Simulation summary

tetragonal Bi₅Sn₂Ba₄ (space group I4/mmm, No. 139) by r2SCAN+rVV10, with independent particles => film's extinction coefficient k at 193 nm 1.72, film's refractive index n at 193 nm 0.88, thickness for an optical density of 3 at 193 nm 66 nm